| Crystal | Symmetry | Case | Method | Remark | Result | expt. |
|---|---|---|---|---|---|---|
| Nb$_2$W$_3$Mo$_2$ | C2/m, #12 | (001) facet, 14.0 Å film | LDA | - | specific surface energy 3.98 J/m^2 | - |
| BiSbTe$_3$ | P2$_1$/m, #11 | 2D sheet, 1 layer | PBE+D3(BJ) | - | electron affinity 4.21 eV | - |
| Hf$_2$ZrTiN$_4$Br$_4$ | Fmm2, #42 | 2D sheet, 2 layers | r2SCAN+D3(BJ) | - | conduction-band effective mass 0.37 m0 | - |
| Ge$_2$BiSbTe$_5$ | R3m, #160 | - | LDA | - | second-order elastic constant C$_{13}$ 22.39 GPa; second-order elastic constant C$_{33}$ 53.90 GPa; second-order elastic constant C$_{44}$ 14.25 GPa | - |
| Ga$_4$Te$_2$SeS | - | 2D sheet | r²SCAN | doubtful | valence band maximum below the vacuum level 5.76 eV | - |
| chromium (Cr) | - | film with its surfaces parallel to the (111) planes, about 11 Å thick, with Co for the outermost Cr | GGA-PBEsol | - | E$_{vac}$ − E$_F$ 4.58 eV | - |
| chalcostibite copper antimony disulfide | - | (100) facet, 12.0 Å film | HSE | - | calculated band gap 0.94 eV | bulk CuSbS2 (Pnma): band gap = 1.5 eV (approximate) |
| TaNb2CN2 | Imm2 | under +1.5% of biaxial strain in the (001) plane (on the ordered crystal's own axes) | GGA-PBE | - | N(E) within ~0.4 eV of E$_F$ 0.391 states/eV per atom | - |
| α-magnesium bismuthide | - | (11-20) facet, 4.7 Å film | PET-OMat-S (machine-learned potential) | - | specific surface energy 0.31 J/m^2 | - |
| ZnSiAs2 | R3m | Sb substituting for Zn, 1 in 7 | GGA-PBE | - | lattice parameter along the a axis 4.025 Å; c lattice constant 20.04 Å; mean distance between the dopant and its 4 nearest neighbours 2.710 Å; ΔV/V (per-atom volumes) 3.919 % | - |
| InGaPAs | P3m1, #156 | neutral indium antisite on the arsenic site ($\mathrm{In_{As}}$) (next to 1 Ga and 3 In), 32-atom cell, from the pure elements | GGA-PBE | doubtful | formation enthalpy 1.77 eV | - |
| Mo2SSe3 | Cm | sheet, 1 layer | optB88-vdW | - | conduction-band effective mass 0.57 m0 | - |
| BaCa2F6 | P-3m1 | (10-10) surface, 7.0 Å film | GGA-PBEsol | - | avg. NN distance r$_{NN}$ 2.252 Å; slab thickness between the outermost nuclei 6.054 Å; shortest interatomic distance 2.086 Å | - |
| FeNiB2 | Amm2 | (010) surface, 7.3 Å film | GGA-PBE | - | specific surface energy 2.87 J/m^2 | - |
| CaFCl | P6$_3$/mmc, #194 | (11-20) facet, 7.8 Å film | revPBE | - | valence band maximum below the vacuum level 6.94 eV | - |
| B1 silver chloride | - | (001) facet, 11.2 Å film | HSE06@PBE | - | electron affinity 4.17 eV | AgCl (Fm-3m): electron affinity = 3 eV |
| 2H-lanthanum dibromide | P6$_3$/mmc, #194 | - | LDA | - | N(E) within ~0.2 eV of E$_F$ 1.447 states/eV per atom | - |
| WGeSi | I4mm, #107 | (110) facet, 11.6 Å film | revPBE | - | calculated band gap 0.00 eV | - |
| lanthanum silver oxysulfide (LaAgOS) | P4/nmm, #129 | (100) facet, 8.2 Å film | PBE+D3(BJ) | - | valence band maximum below the vacuum level 4.09 eV | - |
| AgPtNi$_2$Cd$_3$Sn$_3$ | Pm, #6 | - | r²SCAN | - | cell volume per atom 19.2 A^3/atom | - |
| ferroelectric LiNbO3 | R3c | (11-20) surface, 7.8 Å film | GGA-PBEsol | - | valence band maximum below the vacuum level 7.23 eV | - |
| SnSi$_3$ | R3m, #160 | (11-20) facet, 6.1 Å film, hydrogen-capped | LDA | - | electron affinity 3.58 eV | - |
| ScHf3 | P63/mmc | (10-10) surface, 11.1 Å film | GGA-PBE | - | N(E) within ~0.2 eV of E$_F$ 1.165 states/eV per atom | - |
| InAlP$_2$ | Cm, #8 | (010) facet, 10.0 Å film | GGA-PBEsol | - | specific surface energy 0.74 J/m^2 | - |